DFT results

When monoclinic W4Nb2Ta2BC3 (Cm) is calculated with r²SCAN, the average nearest-neighbor distance around C (CN = 6) is 2.162 Å and the average nearest-neighbor distance around B (CN = 6) is 2.168 Å.